First-principles data

At the r2SCAN+rVV10 level, La2CrVO6 (space group P21/c, monoclinic) shows an E_f of -3.30 eV/atom.
According to r2SCAN+rVV10, Co2MnF6 (space group Immm, orthorhombic) has a V/N of 10.5 Å3/atom.
At the r2SCAN meta-GGA level, TaW2Mo3P2 (space group I222, orthorhombic) shows an E_f of -0.36 eV/atom.
According to r2SCAN meta-GGA, thallium monochloride (space group Cmcm, orthorhombic) has a volumetric mass density of 6.48 g/cc and a cohesive energy of 2.87 eV/atom. Measurements on TlCl (Pm-3m) find a density of 7 g/cm³ (288 to 298 K) and a cohesive energy of 117.5 kcal/mol (298 K).
At the r2SCAN meta-GGA level, Na4HgPdF8 (space group Cmmm, orthorhombic) shows a V/N of 14.1 Å3/atom.
At the r2SCAN meta-GGA level, BaAs2O6 (space group Fd-3m, cubic) shows a volumetric mass density of 5.93 g/cc, a decomposition energy ΔEd (compound minus competing phases) of 81 meV atom⁻¹ and a cohesive energy of 4.59 eV/atom.
According to r2SCAN meta-GGA, U2PN5 (space group Cmc21, orthorhombic) has a largest local moment of 0.92 μ_B, a μ_0M_s of 0.24 T and a min(E_non-FM) − EFM of 1 meV per magnetic atom.
At the r2SCAN+rVV10 level, LiYbBi (space group P63mc) shows a calculated band-gap energy of 0.00 eV.
At the r2SCAN meta-GGA level, LaYN2 (space group R-3m) shows a calculated minimum direct band gap of 0.64 eV.
At the r2SCAN meta-GGA level, RhPdCd2H2 (space group P4/mmm, tetragonal) shows a V/N of 12.5 Å3/atom.
According to r2SCAN meta-GGA, Li4AgCl5 (space group C2/m, monoclinic) has a total magnetic moment per atom of 0.00 μB per atom.
At the DFT (PBE) level, AuUTe2 (space group P3m1) shows a largest local moment of 2.67 μ_B, a μ_0M_s of 0.27 T, a Fermi-level spin polarization magnitude of 79 % and a min(E_non-FM) − EFM of 24 meV per magnetic atom.